Simulation summary

Calculations on the zirconium niobium nitride ZrNbN2 (P-6m2) ((0001) biaxial strain, ε = -1.5%) with r2SCAN yield a DOS near EF (about ±0.2 eV) of 0.333 states/eV per atom, an average vF of 4.453 10⁵ m/s, a ΔE vs. the undeformed cell of 10.67 meV atom⁻¹ and an average of the two in-plane principal stresses (tension taken as positive) of -10.29 GPa.

Calculations on the Hf-Au compound Hf2Au (I4/mmm) ((001)-plane biaxial strain: +4.5%, cell clamped out of plane) with PBE yield a DOS near EF (about ±0.2 eV) of 0.468 states/eV per atom, an average vF of 3.948 10⁵ m/s and an average of the two in-plane principal stresses (tension taken as positive) of 10.77 GPa.

With PBEsol+SOC, we obtain for the Al-Au compound Al3Au (Pm-3m) a DOS near EF (about ±0.2 eV) of 0.368 states/eV per atom and an average vF of 11.89 10⁵ m/s.

Calculations on NbTaS2Se2 (P3m1) ((0001)-plane biaxial strain: +3%, cell clamped out of plane) with PBE yield a DOS near EF (about ±0.2 eV) of 0.870 states/eV per atom.

Calculations on the cadmium zinc oxide Cd4ZnO5 (I4/mmm) with LDA (remark: doubtful) yield a DOS near EF (about ±0.2 eV) of 0.052 states/eV per atom.

With LDA, we obtain for LiZnAuSn (F-43m) a DOS near EF (about ±0.2 eV) of 0.222 states/eV per atom and an average vF of 10.96 10⁵ m/s.

With optB88-vdW, we obtain for VWS2Se2 (P-6m2) (in the TaWS2Se2 lattice) a DOS near EF (about ±0.2 eV) of 0.419 states/eV per atom, a spin polarization near the Fermi level of -50.53 % and a maximum spin magnetic moment on a single atom of 0.727 μB.

With PBE+D4, we obtain for SrAg4AsSb (R3m) (uniaxial [0001] strain of -2.4%) a DOS near EF (about ±0.2 eV) of 0.134 states/eV per atom, a ΔE vs. the undeformed cell of 2.772 meV atom⁻¹ and a uniaxial stress σ (positive in tension) of -1.781 GPa.

With r²SCAN+D3(BJ), we obtain for a sheet of In2Te3 (+1.5% biaxial strain in its plane) a DOS near EF (about ±0.2 eV) of 0.273 states/eV per atom.

With r2SCAN, we obtain for the Co-Ni-Cu compound Co4Ni3Cu (Pmmm) (at 6 GPa) a DOS near EF (about ±0.2 eV) of 0.685 states/eV per atom, a spin polarization near the Fermi level of -60.32 % and a maximum spin magnetic moment on a single atom of 1.910 μB.

With PBE, we obtain for the Ag-In compound AgIn (P4/mmm) ((100) biaxial strain, ε = +0.5%) a DOS near EF (about ±0.2 eV) of 0.330 states/eV per atom, an average vF of 11.87 10⁵ m/s, a ΔE vs. the undeformed cell of 0.041 meV atom⁻¹ and an average of the two in-plane principal stresses (tension taken as positive) of 0.018 GPa.

Calculations on Cu2GaN2I (I-4m2) (in the Cu2AlN2I lattice) with PBEsol yield a DOS near EF (about ±0.2 eV) of 0.426 states/eV per atom.